| Compound | Symmetry | System | Functional | Result |
|---|---|---|---|---|
| RbFeScF6 | C2 | - | r2SCAN+U | ΔE to VB top of opposite spin 1.95 eV |
| Ti₆AlAs₂ | P-62m | - | r²SCAN | formation energy per atom -0.70 eV atom⁻¹ |
| La₃MgGa₂ | P4/mmm | - | r²SCAN | σ_abs/V for a small spherical nanoparticle in water at λ = 400–700 nm 17 μm²/μm³; σ_abs/V for a small spherical nanoparticle in water at λ = 700–1350 nm 3.9 μm²/μm³ |
| Ba₂CuZn₂ | C2/m | - | r²SCAN | formation energy per atom -0.12 eV atom⁻¹ |
| BaPdAg2In4 | R-3m | - | r²SCAN | ρλ figure of merit along the worst transport axis 65.4 ×10⁻¹⁶ Ω m² |
| LiPuAg₂Sb₂ | P-3m1 | - | r²SCAN | formation energy per atom -0.55 eV atom⁻¹ |
| Rb₂SrUS₄ | P2/m | - | r2SCAN+rVV10 shifted to the HSE06 gap | refractive index n for 589 nm light polarised at 42° to the c axis 2.00; refractive index n at 25° from [100] (λ = 589 nm) 2.12; n (E ∥ b, λ = 589 nm) 2.19 |
| YBiCr₂O₆ | R3 | - | r2SCAN+U | electron effective mass in the ab plane 1.1 m₀; effective electron mass in the c direction 0.33 m₀ |
| SrIrSi | Cmce | - | r²SCAN | Fermi-level DOS projected onto Sr 4d orbitals (per eV per Sr atom) 0.21; Fermi-level DOS projected onto Ir 5d orbitals (per eV per Ir atom) 0.23; Fermi-level DOS projected onto Si 3p orbitals (per eV per Si atom) 0.26 |
| Sc2CuN | Cmcm | - | r²SCAN | interband ε2 at 3 eV 7.3; interband ε2 at 5 eV 6.6 |
| NbRuPtCu | Pmmm | - | r²SCAN | mean Bader charge on niobium atoms 1.45 e; mean Bader charge on ruthenium atoms -0.46 e; mean Bader charge on platinum atoms -1.04 e; mean Bader charge on copper atoms 0.05 e |
| TaFeRuPt | Pmmm | - | r²SCAN | Ta-projected spin moment magnitude from a calculation with spin-orbit coupling 0.27 Bohr magnetons; Fe-projected spin moment magnitude from a calculation with spin-orbit coupling 2.83 Bohr magnetons; Ru-projected spin moment magnitude from a calculation with spin-orbit coupling 0.32 Bohr magnetons; total spin moment M_spin with spin–orbit coupling (SOC) 2.71 μB per formula unit |
| Rb2RuTe3O12 | R-3m | - | r2SCAN shifted to the HSE06 gap | zero-frequency electronic refractive index 2.06; electronic contribution to the dielectric constant 4.26; optical constant n at 589 nm 2.21; long-wavelength birefringence 0.190; birefringence at 589 nm 0.326; photon energy at which the direct absorption coefficient reaches 1 μm⁻¹ 2.30 eV |
| Y3CS2 | Immm | - | r²SCAN | interband ε2 at 0.5 eV 7.1; interband ε2 at 0.75 eV 1.2; interband ε2 at 1 eV 0.27; interband ε2 at 1.25 eV 0.13; interband ε2 at 1.5 eV 0.27; interband ε2 at 2 eV 3.3 |
| Sc₂Pd₄InSn | R-3m | 119Sn Mössbauer effect | r²SCAN | isomer shift at Sn nuclei (CaSnO₃ or SnO₂ standard) 1.43 mm/s; nuclear quadrupole splitting of Sn -0.02 mm/s; electric field gradient (EFG) Vzz at tin nuclei 0.185 ×10²¹ V/m²; EFG asymmetry parameter η at the Sn site 0.00 |
| LaCu₂Ga₅ | Immm | - | r²SCAN | size of the Cu NMR quadrupolar coupling CQ 5.26 MHz; highest Cu NQR frequency 2.66 MHz |
| ZrMnFe | Imma | - | r²SCAN | electric field gradient (EFG) Vzz at zirconium nuclei -0.47 ×10²¹ V/m²; EFG asymmetry parameter η at the Zr site 0.62; size of the Zr NMR quadrupolar coupling CQ 2.00 MHz; highest Zr NQR frequency 0.563 MHz; electric field gradient (EFG) Vzz at manganese nuclei -3.59 ×10²¹ V/m²; EFG asymmetry parameter η at the Mn site 0.05 |
| SiO2 | C2/m | - | r²SCAN | single-crystal elastic constant C44 17.7 GPa; single-crystal elastic constant C55 15.2 GPa; single-crystal elastic constant C66 28.7 GPa; single-crystal elastic constant C15 -2.6 GPa; single-crystal elastic constant C25 2.8 GPa; single-crystal elastic constant C35 10.4 GPa |
| KPaTeO6 | P-31c | - | r²SCAN | calculated minimum direct band gap with spin-orbit coupling 3.21 eV |
| Gd₄GaSbS₉ | Aea2 | - | r²SCAN | Sb 5s PDOS per atom integrated over occupied states 1.8; mean energy of the filled antimony 5s states measured from the valence band edge -7.97 eV; Sb 5p PDOS per atom integrated over occupied states 2.4; S 3p PDOS per atom integrated over occupied states 4.7; mean energy of the filled sulfur 3p states measured from the valence band edge -1.96 eV |
| LiSr3TcO6 | R-3c | - | r²SCAN | ⟨V_Bader⟩(Li) 3.5 Å3; ⟨V_Bader⟩(Sr) 16.3 Å3; ⟨V_Bader⟩(Tc) 9.4 Å3; ⟨V_Bader⟩(O) 14.7 Å3 |
| Bi₃VO₇ | P-1 | - | r²SCAN | calculated minimum direct band gap with spin-orbit coupling 2.84 eV |
| Ba(AsF₆)(BF₄) | Pnma | - | r²SCAN | Ba 5p PDOS per atom integrated over occupied states 6.0; mean energy of the filled barium 5p states measured from the valence band edge -8.24 eV; B 2p PDOS per atom integrated over occupied states 0.8; mean energy of the filled boron 2p states measured from the valence band edge -3.99 eV; As 4s PDOS per atom integrated over occupied states 0.6; mean energy of the filled arsenic 4s states measured from the valence band edge -8.63 eV |
| CaLaAuTe₃ | P2₁/m | - | r2SCAN+rVV10 | single-crystal elastic constant C44 14.5 GPa; single-crystal elastic constant C55 14.0 GPa; single-crystal elastic constant C66 25.3 GPa; single-crystal elastic constant C15 -2.3 GPa; single-crystal elastic constant C25 -0.1 GPa; single-crystal elastic constant C35 -0.4 GPa |